(11-20)-oriented intermetallic NiFe surface in P-6m2, hexagonal, t<sub>film</sub> = 3.7 Å; DFT (PBEsol); net magnetization: 1.81 μB per atom
Cu5SbAsO10 in P1; DFT (PBEsol); net magnetization: 0.18 μB per atom